Simulation summary

compound, system, theory, thickness d from the bottommost to the topmost atom [angstrom], mean outward relaxation of the nearest neighbours around the defect [angstrom], largest host-atom relaxation distance [angstrom]
AlN, "neutral nitrogen-on-aluminum antisite (N_Al) in a sheet, 32-atom supercell", DFT (PBE), 0.000, -0.352, 0.352
MnP2GeSe6, "neutral germanium-on-phosphorus antisite (Ge_P) in a sheet, 30-atom supercell", DFT (PBEsol), 3.467, 0.128, 0.157